compound  space group  system  theory  remark  result
orthorhombic Sn2CuAu  Imm2  -  PET-OMat-S (machine-learned potential)  -  volume per atom 21.7 Å3/atom
alpha-Zr  P63/mmc  neutral H interstitial, 36-atom cell  LDA  -  DOS within ~0.4 eV of EF 1.098 states/eV per atom
tetragonal TlCr2  I4/mmm  (100) slab, 6.1-Å-thick slab  PBE  doubtful  theoretical E_gap 0.00 eV
tetragonal ordered Ba0.5Sr0.5O  P4/mmm  (110) slab, 13.6-Å-thick slab  rigid-ion Morse (force field)  -  surface energy per unit area 0.53 J/m2
hexagonal TaN  P-62m  (10-10) slab, 16.5-Å-thick slab  PBEsol  -  DOS within ~0.2 eV of EF 0.237 states/eV per atom
trigonal GaLiS2  P3m1  (11-20) slab, 15.2-Å-thick slab  PBE  -  IP 5.78 eV
trigonal SnPb2S2Se  P3m1  (11-20) slab, 4.3-Å-thick slab  WC  -  EA 3.15 eV
AuCoAs2  P-3m1  (11-20) surface, 7.7 Å film  PBEsol  doubtful: it includes the strain energy of another functional's geometry  surface energy per unit area 0.87 J/m2
tetragonal YB2C2  P4/mbm  -  rev-vdW-DF2  -  DOS within ~0.4 eV of EF 0.172 states/eV per atom
trigonal PtPI  P3m1  atomically thin sheet, 2L  PBE+D3(BJ)  doubtful  E_vac − EF 4.06 eV
rutile-type SiO2  -  P incorporated on the O sublattice, sublattice concentration 1/16  PBEsol  -  total spin magnetic moment of the cell 0.999 μB; max. atomic spin moment ms 0.399 μB
wurtzite SiC  -  P incorporated on the C sublattice, sublattice concentration 1/24  revPBE+D3(BJ)  doubtful  total spin magnetic moment of the cell 0.406 μB; max. atomic spin moment ms 0.005 μB